Calculated properties

PBEsol+D3(BJ) predicts that NaSH (Pbcm) has a formation energy from the elements of -0.79 eV per atom. Measurements on NaSH (R-3m) find a formation enthalpy of -56.5 kcal/mol (298 K).

r2SCAN predicts that Cr3Pt (P63/mmc) has a formation energy from the elements of 0.23 eV per atom.

PBEsol predicts that TiWGe2Si2 (C2) has a formation energy from the elements of -0.35 eV per atom.

LDA predicts that 1T-chromium diselenide (remark: doubtful: it includes the strain energy of another functional's geometry) has a formation energy from the elements of -0.37 eV per atom.

optB86b-vdW gives hexagonal ordered Co2Ge0.5Sn0.5 (P-6m2) (remark: doubtful: it includes the strain energy of another functional's geometry) a formation energy from the elements of 0.05 eV per atom.

PET-OMAD-S (machine-learned potential) gives NaCl-type scandium monobismuthide a formation energy from the elements of -0.74 eV per atom.

MS2 predicts that a two-dimensional (2D) nanosheet of WSSe has a formation energy from the elements of -0.40 eV per atom.

PBE predicts that tetragonal barium lanthanum manganese antimonide BaLaMn2Sb4 (I4mm) has a formation energy from the elements of -0.60 eV per atom.